DFT results

Within r2SCAN, a Zn atom (bonded to 4 O; 3.76 Å from the defect) at an O vacancy holding one H (charge -1; as H on metal; the missing O was bonded to 2 In, 1 Ga and 1 Zn; nearest metals Zn at 1.8 Å, In at 1.8 Å, Ga at 1.9 Å, In at 2.7 Å and Ga at 3.3 Å) in amorphous InGaZnO4 (cooled at 270 K/ps) (remark: such values missed their lab check; a learned potential made the glass; it may ionize in a larger cell; metals trap two of the electrons, and in HSE06 such forms are almost never as stable as charge +1; includes a lasting rearrangement of the glass) is found to have a C_Q(⁶⁷Zn) of 25.2 MHz and an electric-field-gradient (EFG) asymmetry η of 0.55.